Simulation summary

NiIr3Co4 (space group C222) was studied in PBEsol (remark: doubtful: it relaxed to a cell whose proportions differ from the given one's by over 8%), where its IrCo–NiCo mixing energy (I41/amd endmembers as reference) equals 25.13 meV atom⁻¹, its ν_H equals 0.262, its aggregate compressional wave velocity V_P equals 5.644 km s⁻¹, its isotropic aggregate V_S equals 3.206 km s⁻¹ and its Debye characteristic temperature from elastic data equals 466.4 K.